Calculated properties

crystal	space group	observed	functional	result
BaNb$_2$As$_2$	I4/mmm	-	DFT (r2SCAN)	number of 4p electrons per arsenic atom in filled states 4.0; mean energy of the filled arsenic 4p states measured from the Fermi level -3.13 eV
Rb$_3$KTl$_4$Cl$_8$	R-3m	-	r2SCAN+rVV10	effective mass of electrons 0.51 m_e
NaNbO$_3$	Pmc2$_1$	NaNbO3 (Pbcm): formation enthalpy -1315.9 kJ/mol (298 K)	DFT (r2SCAN)	formation energy -2.7 eV atom⁻¹
RhUS$_3$	Pnma	-	DFT (r2SCAN)	real relative permittivity (n² − k²) at 633 nm 6.8; imaginary part of the relative permittivity at 633 nm 12
Ti$_2$O$_3$	C2/m	-	r2SCAN+U	average Ti Bader charge 2.03 e; average O Bader charge -1.36 e
Sr$_2$Zn$_{15}$In$_2$	R-3m	-	DFT (r2SCAN)	DOS at the Fermi level 0.22 per eV per atom
RbNa$_2$PuI$_6$	R3	-	r2SCAN+rVV10	magnitude of the Pu spin magnetic moment with spin-orbit coupling 4.76 μB; total spin magnetic moment with spin-orbit coupling 4.87 μB per formula unit
Bi$_3$InTa$_4$O$_{16}$	P1	-	DFT (r2SCAN)	bulk elastic modulus 126 GPa
RbAg$_2$NbCl$_8$	P-1	-	r2SCAN+rVV10	cell volume per atom 27 Å^3/atom
Sc$_2$Nb$_3$Si$_3$	Amm2	-	DFT (r2SCAN)	volume-normalized absorption cross section of a small nanosphere in water (400–700 nm) 14 μm²/μm³; volume-normalized absorption cross section of a small nanosphere in water (700–1350 nm) 4.3 μm²/μm³
gordonite (MgAl$_2$(PO$_4$)$_2$(OH)$_2$·8H$_2$O)	-	-	DFT (r2SCAN)	hydrostatic pressure coefficient of the energy gap 117 meV/GPa; calculated band-gap deformation potential dE_g/d ln V -7.18 eV; calculated rate of change of the minimum vertical gap with the natural logarithm of volume -7.42 eV; K 61.5 GPa
Ta$_8$Nb$_3$W$_2$	P-1	-	DFT (r2SCAN)	partial DOS of Ta 5d states at E$_F$ per eV and Ta atom 0.93; partial DOS of Nb 4d states at E$_F$ per eV and Nb atom 0.94; partial DOS of W 5d states at E$_F$ per eV and W atom 0.63
Na2Fe(SO4)2·2H2O	P21/c	-	r2SCAN+U	V$_{zz}$ at the S nucleus -1.33 ×10²¹ V/m²; (V$_{xx}$ − V$_{yy}$)/V$_{zz}$ at the S site 0.43; S NQCC (absolute value) 2.23 MHz; highest nuclear quadrupole resonance frequency of sulfur 1.15 MHz
Na$_3$Sr$_3$GaP$_4$	P6$_3$mc	-	r2SCAN+rVV10	effective mass of electrons 0.32 m_e
paraelectric CsH$_2$PO$_4$	-	-	hybrid DFT (HSE06)	calculated smallest valence-to-conduction band separation at the same k-point 7.19 eV; calculated band gap in the presence of spin-orbit coupling 7.10 eV
La5Co2In	Immm	-	DFT (r2SCAN)	formation energy -0.1 eV atom⁻¹
YCdIn	P6$_3$mc	-	DFT (r2SCAN)	formation energy -0.6 eV atom⁻¹
Rh$_5$Ga$_4$Ge	P4/mmm	-	DFT (r2SCAN)	number of 4d electrons per rhodium atom in filled states 8.4; mean energy of the filled rhodium 4d states measured from the Fermi level -3.16 eV; number of 4s electrons per gallium atom in filled states 1.0; mean energy of the filled gallium 4s states measured from the Fermi level -8.19 eV; number of 4p electrons per gallium atom in filled states 2.0; mean energy of the filled gallium 4p states measured from the Fermi level -4.88 eV
Pt$_2$NiAl	Cmmm	-	DFT (r2SCAN)	ε$_2$ at 0.5 eV excluding the intraband (Drude) term 39; ε$_2$ at 0.75 eV excluding the intraband (Drude) term 36; ε$_2$ at 1 eV excluding the intraband (Drude) term 32; ε$_2$ at 1.25 eV excluding the intraband (Drude) term 29; ε$_2$ at 1.5 eV excluding the intraband (Drude) term 28; ε$_2$ at 2 eV excluding the intraband (Drude) term 22
Li$_3$FeV(PO$_4$)$_2$(OH)$_2$	P1	-	r2SCAN+U	average volume of lithium atoms by Bader partitioning 3.1 Å³; average volume of iron atoms by Bader partitioning 9.4 Å³; average volume of vanadium atoms by Bader partitioning 8.2 Å³; average volume of hydrogen atoms by Bader partitioning 2.0 Å³; average volume of phosphorus atoms by Bader partitioning 2.8 Å³; average volume of oxygen atoms by Bader partitioning 14.7 Å³
CaMgCu2Si2	P-3m1	-	DFT (r2SCAN)	average volume of calcium atoms by Bader partitioning 13.9 Å³; average volume of magnesium atoms by Bader partitioning 5.3 Å³; average volume of copper atoms by Bader partitioning 17.8 Å³; average volume of silicon atoms by Bader partitioning 23.6 Å³
Li$_3$PaI$_7$	Cm	-	r2SCAN+rVV10 shifted to the HSE06 gap	n(589 nm) at 12° from c 1.86; refractive index at 589 nm for light polarized at 28° to a 1.87; refractive index n$_b$ at 589 nm 1.90
LaTiSe$_3$	Pnma	-	r2SCAN shifted to the HSE06 gap	real part of the refractive index for E ∥ a at 589 nm 3.28; refractive index n$_b$ at 589 nm 3.76; RI at 589 nm (along c) 3.73
CsCrSnCl$_6$	P312	-	r2SCAN+U+rVV10	mean atomic spin moment of chromium including its induced spin density 3 μB